[r2SCAN on HSE06 geometries] β-gallium(III) oxide, substitutional chlorine impurity at the oxygen site next to a substitutional zinc impurity at the gallium site, charge +1, spin 1/2, on the Ga site with 4 O at a mean 1.84 Å and the O site with 3 Ga at a mean 1.91 Å, about C1 symmetry, nucleus: Zn with 3 O at 1.84 to 1.93 Å and 1 Cl at 2.31 Å, part of the defect, 1.93 Å from the atom with the most spin: eQV_zz/h (⁶⁷Zn) = 39.7 MHz, ∫(ρ↑ − ρ↓) dV over the atom's Voronoi cell = 0.004 electrons
[r2SCAN on HSE06 geometries] wurtzite zinc oxide, substitutional sodium impurity at the zinc site next to a vacant oxygen site, charge 0, spin 1/2, about Cs symmetry, nucleus: Zn with 3 O at 1.93 Å, 3.36 Å from the atom with the most spin (remark: this charge is never the stable one): eQV_zz/h (⁶⁷Zn) = 46.2 MHz, ∫(ρ↑ − ρ↓) dV over the atom's Voronoi cell = 0.147 electrons